crystal  space group  system  method  remark  result
TiCoRuCu  F-43m  -  PBEsol+DMFT  -  long-time d-shell moment in the paramagnet (maximum over sites) 0.400 μ_B; largest instantaneous d-shell moment m_inst 1.576 μ_B; quasi-particle mass in units of the bare band mass 1.337
cubic AgCoP  F-43m  using the RhCoP cell parameters  PBEsol+DMFT  -  long-time d-shell moment in the paramagnet (maximum over sites) 0.285 μ_B; largest instantaneous d-shell moment m_inst 1.398 μ_B; quasi-particle mass in units of the bare band mass 1.405
tetragonal FeCu4S4  I-42m  +3% [001] uniaxial strain  PBEsol+DMFT  -  long-time d-shell moment in the paramagnet (maximum over sites) 2.821 μ_B; largest instantaneous d-shell moment m_inst 3.022 μ_B
C15 TaV2  Fd-3m  -  PBEsol+DMFT  -  long-time d-shell moment in the paramagnet (maximum over sites) 0.226 μ_B; largest instantaneous d-shell moment m_inst 1.870 μ_B; quasi-particle mass in units of the bare band mass 1.168
rock-salt TiN  Fm-3m  -  PBEsol+DMFT  -  long-time d-shell moment in the paramagnet (maximum over sites) 0.076 μ_B; largest instantaneous d-shell moment m_inst 1.427 μ_B; quasi-particle mass in units of the bare band mass 1.180
ZrRuI6  P31m  -  PBEsol+DMFT  -  long-time d-shell moment in the paramagnet (maximum over sites) 0.000 μ_B; largest instantaneous d-shell moment m_inst 1.236 μ_B
tetragonal LaFe2Ge2  I4/mmm  -  PBEsol+DMFT  -  long-time d-shell moment in the paramagnet (maximum over sites) 0.473 μ_B; largest instantaneous d-shell moment m_inst 1.829 μ_B; quasi-particle mass in units of the bare band mass 1.517
C40 VSi2  P6222  -  PBEsol+DMFT  -  long-time d-shell moment in the paramagnet (maximum over sites) 0.225 μ_B; largest instantaneous d-shell moment m_inst 1.831 μ_B; quasi-particle mass in units of the bare band mass 1.217
cubic TaNb  Fd-3m  -  PBEsol+DMFT  -  long-time d-shell moment in the paramagnet (maximum over sites) 0.130 μ_B; largest instantaneous d-shell moment m_inst 1.732 μ_B; quasi-particle mass in units of the bare band mass 1.061
cubic NbMn  Pm-3m  -  PBEsol+DMFT  -  long-time d-shell moment in the paramagnet (maximum over sites) 0.137 μ_B; largest instantaneous d-shell moment m_inst 1.848 μ_B; quasi-particle mass in units of the bare band mass 1.251
tetragonal Fe8Co2SnSi  I4/mmm  -  PBEsol+DMFT  -  long-time d-shell moment in the paramagnet (maximum over sites) 2.424 μ_B; largest instantaneous d-shell moment m_inst 2.691 μ_B
RhCuTe4  P2/m  +0.8% uniaxial strain along [100]  PBEsol+DMFT  -  long-time d-shell moment in the paramagnet (maximum over sites) 0.020 μ_B; largest instantaneous d-shell moment m_inst 1.145 μ_B; quasi-particle mass in units of the bare band mass 1.020
rhombohedral Ca2RuPt3  R-3m  -  PBEsol+DMFT  -  long-time d-shell moment in the paramagnet (maximum over sites) 0.385 μ_B; largest instantaneous d-shell moment m_inst 1.510 μ_B; quasi-particle mass in units of the bare band mass 1.280
AgPdIn2Bi2  F222  -  PBEsol+DMFT  -  long-time d-shell moment in the paramagnet (maximum over sites) 0.011 μ_B; largest instantaneous d-shell moment m_inst 0.669 μ_B; quasi-particle mass in units of the bare band mass 1.004
ScZrTi2P2  I4mm  -  PBEsol+DMFT  -  long-time d-shell moment in the paramagnet (maximum over sites) 0.211 μ_B; largest instantaneous d-shell moment m_inst 1.646 μ_B; quasi-particle mass in units of the bare band mass 1.151
tetragonal Ti3Co2Ag  P4/mmm  -  PBEsol+DMFT  -  long-time d-shell moment in the paramagnet (maximum over sites) 0.459 μ_B; largest instantaneous d-shell moment m_inst 1.683 μ_B; quasi-particle mass in units of the bare band mass 1.554
cubic MnIn  Pm-3m  -  PBEsol+DMFT  not the ground state  long-time d-shell moment in the paramagnet (maximum over sites) 3.274 μ_B; largest instantaneous d-shell moment m_inst 3.457 μ_B
orthorhombic Nb2PdSi2  Immm  -0.75% [100] uniaxial strain  PBEsol+DMFT  -  long-time d-shell moment in the paramagnet (maximum over sites) 0.047 μ_B; largest instantaneous d-shell moment m_inst 1.733 μ_B; quasi-particle mass in units of the bare band mass 1.094
alpha-MoTe2  -  -  PBEsol+DMFT  -  long-time d-shell moment in the paramagnet (maximum over sites) 0.000 μ_B; largest instantaneous d-shell moment m_inst 1.785 μ_B
tetragonal MgFeNi2C  P4/mmm  -1.5% [100] uniaxial strain  PBEsol+DMFT  -  long-time d-shell moment in the paramagnet (maximum over sites) 0.766 μ_B; largest instantaneous d-shell moment m_inst 1.828 μ_B; quasi-particle mass in units of the bare band mass 1.919
V7Rh  Im-3m  -  PBEsol+DMFT  -  long-time d-shell moment in the paramagnet (maximum over sites) 0.260 μ_B; largest instantaneous d-shell moment m_inst 1.904 μ_B; quasi-particle mass in units of the bare band mass 1.313
tetragonal Zr2ReRh  P4/mmm  -  PBEsol+DMFT  -  long-time d-shell moment in the paramagnet (maximum over sites) 0.000 μ_B; largest instantaneous d-shell moment m_inst 1.211 μ_B; quasi-particle mass in units of the bare band mass 1.036
orthorhombic SrCaFe4Ge4  Cmmm  -  PBEsol+DMFT  -  long-time d-shell moment in the paramagnet (maximum over sites) 1.441 μ_B; largest instantaneous d-shell moment m_inst 2.178 μ_B; quasi-particle mass in units of the bare band mass 3.174
orthorhombic Ru2Pt  Immm  -  PBEsol+DMFT  -  long-time d-shell moment in the paramagnet (maximum over sites) 0.107 μ_B; largest instantaneous d-shell moment m_inst 1.599 μ_B; quasi-particle mass in units of the bare band mass 1.178
rhombohedral Sr2RuGa  R3m  under 4.5 GPa  PBEsol+DMFT  -  long-time d-shell moment in the paramagnet (maximum over sites) 0.082 μ_B; largest instantaneous d-shell moment m_inst 1.356 μ_B; quasi-particle mass in units of the bare band mass 1.079
rutile VO2  P4_2/mnm  -  PBEsol+DMFT  -  long-time d-shell moment in the paramagnet (maximum over sites) 0.655 μ_B; largest instantaneous d-shell moment m_inst 1.573 μ_B; quasi-particle mass in units of the bare band mass 2.021
tetragonal ScIrCoIn  I-4m2  -  PBEsol+DMFT  -  long-time d-shell moment in the paramagnet (maximum over sites) 0.309 μ_B; largest instantaneous d-shell moment m_inst 1.469 μ_B; quasi-particle mass in units of the bare band mass 1.629
tetragonal Hf3Ru2Pd  P4/mmm  -  PBEsol+DMFT  -  long-time d-shell moment in the paramagnet (maximum over sites) 0.035 μ_B; largest instantaneous d-shell moment m_inst 1.464 μ_B; quasi-particle mass in units of the bare band mass 1.038
tetragonal Ti2TaPb  P4/mmm  -  PBEsol+DMFT  -  long-time d-shell moment in the paramagnet (maximum over sites) 0.115 μ_B; largest instantaneous d-shell moment m_inst 1.641 μ_B; quasi-particle mass in units of the bare band mass 1.133
half-Heusler NbRuSb  -  -  PBEsol+DMFT  -  long-time d-shell moment in the paramagnet (maximum over sites) 0.027 μ_B; largest instantaneous d-shell moment m_inst 1.700 μ_B
trigonal TaMoSi2C4  P3m1  under 4 GPa  PBEsol+DMFT  -  long-time d-shell moment in the paramagnet (maximum over sites) 0.195 μ_B; largest instantaneous d-shell moment m_inst 1.756 μ_B; quasi-particle mass in units of the bare band mass 1.078
2H-NbSe2  -  -  PBEsol+DMFT  -  long-time d-shell moment in the paramagnet (maximum over sites) 0.282 μ_B; largest instantaneous d-shell moment m_inst 1.713 μ_B; quasi-particle mass in units of the bare band mass 1.207